AlCdSbTe (R3m, rhombohedral) by DFT (r2SCAN) => E_form -0.40 eV per atom